First-principles data

Task: estimate the DFT-HSE06 result for interstitial Pt in corundum (aluminium oxide) (charge -1, spin 1/2, about C1 symmetry, nucleus: O with 3 Al at 1.81 to 1.99 Å and 1 Pt at 2.15 Å, 2.15 Å from the atom with the most spin) (remark: this charge is never the stable one).
Answer: ¹⁷O principal hyperfine coupling constant (smallest in magnitude) -89.5 MHz, principal component of A(¹⁷O) with the second-largest magnitude -89.8 MHz, ¹⁷O HFC principal value Aii (greatest in magnitude) -167 MHz and A_iso^core(¹⁷O) 20.6 MHz